YRu₃AlSb [P6̄m2, no. 187] | vdW-DF-C09 | magnetization M 0.1 μB per atom